Simulation summary

crystal; case; functional; remark; result
orthorhombic antimony(III) selenide; H atom occupying a Se lattice site, substitutional on Wyckoff letter c (multiplicity 4), antimony coordination number 3, mean neighbour distance 2.87 Å; r2SCAN+rVV10 with HSE06 band edges; "a further charge may be stable; this method missed its lab check"; "maximum stable charge state 1 e; minimum stable charge q_min -1 e"
gaseous Ru(C2H5)(C6H6)I; -; ωB97X-D3(BJ); -; permanent electric dipole moment (μ) 6.75 D